{"formula": "BiAsSe3", "sg": "P21/m, monoclinic", "case": "hole carriers", "xc": "HSE06 + spin-orbit coupling", "absolute Seebeck coefficient S(T = 300 K) at doping level N = 1e+21 cm⁻³ [uV/K]": 37}
{"formula": "Yb2RhOsO6", "sg": "C2/m", "case": "189Os Mössbauer spectrum", "xc": "r²SCAN", "eQV_zz(Os) [mm/s]": 10.11, "zz component of the Os electric-field-gradient tensor in its principal axis system [×10²¹ V/m²]": 14.2, "(V_xx − V_yy)/V_zz at the Os site": 0.62}